Computed values

barium and niobium co-doped tetragonal-phase ZrO2 (P42/nmc), at 6.25% and 12.5% of cation sites, respectively, cell and ions relaxed to zero stress, single Zr26Nb4Ba2O64 SQS cell; r²SCAN+rVV10 (remark: the tetragonal cell is distorted, and is tetragonal only on average; the cell is held, and may deform if free); effective polar phonon frequency 242 cm^-1